First-principles data

| Crystal | Space group | Method | Magnetization M [μB/atom] |
|---|---|---|---|
| orthorhombic Ni12Rh3Ir | Imm2 | r2SCAN | 0.87 |
| rhombohedral VBaBr6 | R-3 | PBEsol | 0.12 |
| monoclinic Hg2FeSeTe2 | C2/m | HSE06 | 0.04 |
| MnCu5Sb | P4/mmm | WC | 0.57 |